Calculated properties

[DFT (PBEsol)] rhombohedral MnBi₂Te₄ (R3̄m): net moment = 0.71 μB per atom
[DFT (PBE)] hexagonal CrSe (P6₃/mmc), (112̄0)-oriented surface, d_slab = 7.4 Å (remark: not the ground state): net moment = 1.87 μB per atom
[PBE+D3(BJ)] monoclinic HfVSe₂Te₂ (Pm), two-dimensional crystal, number of layers: 2: net moment = 0.24 μB per atom
[DFT (r2SCAN)] cubic FeGa (Pm3̄m), (110)-oriented surface, d_slab = 10.2 Å: net moment = 1.24 μB per atom
[PBE0] C2/c clinoferrosilite (FeSiO₃): net moment = 0.80 μB per atom
[DFT-LDA] monoclinic Pd₃Ni (C2/c): net moment = 0.44 μB per atom
[DFT (r2SCAN)] tetragonal NaMnP (P4/nmm), (100)-oriented surface, d_slab = 5.6 Å: net moment = 0.92 μB per atom
[SCAN] MnCo (P4/mmm): net moment = 1.23 μB per atom
[DFT (r2SCAN)] CoNiCu (I4mm), (110) surface, 5.3 Å film: net moment = 0.89 μB per atom
[rev-vdW-DF2] CuCrTe2 (P-4m2), sheet, 2 layers: net moment = 0.75 μB per atom
[DFT (PBEsol)] CuV2O6 (P-1), (100) surface, 6.9 Å film: net moment = 0.11 μB per atom
[DFT (PBEsol)] cubic ZnMn₂Se₄ (Fd3̄m): net moment = 1.06 μB per atom
[DFT (PBE)] FeCoB (Ima2), (010) surface, 10.0 Å film: net moment = 1.08 μB per atom
[WC] hcp Ni (P6₃/mmc): net moment = 0.61 μB per atom [observed: Ni (phase not stated): saturation moment per atom = 0.62 μB (total moment, spin plus orbital)]
[WC] CoNi4 (C2/m), (001) surface, 15.7 Å film: net moment = 0.87 μB per atom
[DFT (PBE)] ferrite (Fe): net moment = 2.15 μB per atom [observed: saturation moment per atom = 2.22 μB (bulk)]